- Sb2TlO4F (space group C2/m): PBEsol electron band mass 0.72 mₑ
- NaCu2VSe4 (sodium copper vanadium selenide) (space group P-42m): r²SCAN+SOC (remark: doubtful) electron band mass 2.71 mₑ
- YBiO2Se (space group Cmcm): mBEEF electron band mass 0.65 mₑ
- K2InF5 (potassium indium fluoride) (space group P4/mmm): r²SCAN+D3(BJ)-ATM electron band mass 0.64 mₑ
- Sb3GaSe2S2Te2 (space group Cm): HLE17 electron band mass 0.44 mₑ
- In2B2PAs3 (space group Cm): mBJ electron band mass 0.28 mₑ
- ZrSnS3Se (space group C2/m): HSE06 electron band mass 0.24 mₑ
- LuAlTa2O8 (space group P2/m): r²SCAN+rVV10 electron band mass 0.94 mₑ
- Rb2AsBr5 (space group I4mm): SCAN+rVV10 electron band mass 0.63 mₑ
- Mg4GeSe3S2 (space group Cm): TASK electron band mass 0.14 mₑ
- Sr4YSc7O16 (strontium yttrium scandium oxide) (space group Pm): PBEsol electron band mass 0.82 mₑ
- RbIrS2 (space group R3m): r2SCAN electron band mass 0.44 mₑ